Computed values

At the r²SCAN level, a neutral N interstitial (N_i) in Hf4TiCrC4 in C2/m (supercell size: 30 atoms) shows a max. displacement of host atoms of 0.118 Å.
At the r²SCAN level, a neutral Mg interstitial in LiMgBN2 in I-4m2 (45-atom cell) shows a max. displacement of host atoms of 3.394 Å.
At the r²SCAN level, a neutral native Al interstitial (Al_i) in YSc2AlC in P4/mmm (supercell size: 30 atoms) shows a max. displacement of host atoms of 1.147 Å.
At the r²SCAN level, a neutral C interstitial (C_i) in Cu6BiO8 in Fm-3m (supercell size: 30 atoms) shows a max. displacement of host atoms of 3.234 Å.
According to HSE06, a neutral native H interstitial (H_i) in Cs2PdH4 in P4_2/mnm (supercell size: 28 atoms) has a max. displacement of host atoms of 0.054 Å.
According to r2SCAN+rVV10, a neutral H interstitial in Mo2S3Te in Pmm2 (24-atom cell) has a max. displacement of host atoms of 0.039 Å.
At the r²SCAN level, a neutral native Ta interstitial (Ta_i) in TiTa2VC3 in R3m (supercell size: 28 atoms) shows a max. displacement of host atoms of 0.347 Å.
At the r²SCAN level, a neutral Ru antisite on the Sn site (Ru_Sn) in Ru2GeSn in P4/mmm (supercell size: 32 atoms) shows a max. displacement of host atoms of 0.140 Å.
At the PBEsol level, a neutral native Mo interstitial (Mo_i) in TlMo2O2Cl7 in P-1 (supercell size: 24 atoms) shows a max. displacement of host atoms of 0.916 Å.
At the r²SCAN level, a neutral He interstitial (He_i) in Cr2Ru in Fd-3m (supercell size: 24 atoms) shows a max. displacement of host atoms of 0.203 Å.
According to r²SCAN, a neutral native Cu interstitial (Cu_i) in kaliochalcite (KH3Cu2S2O10) (supercell size: 36 atoms) has a max. displacement of host atoms of 1.251 Å.
At the r²SCAN level, a neutral native O interstitial (O_i) in HfNbTi2O8 in C222 (supercell size: 36 atoms) shows a max. displacement of host atoms of 1.299 Å.